Simulation summary

Formula & Symmetry & Functional & Calculated band gap [eV] \\
\hline
Ca5Tl2Bi6 & Pbam & r2SCAN+rVV10 & 0.0 \\
Rb6OBr4 & R-3c & HSE06 & 2.8 \\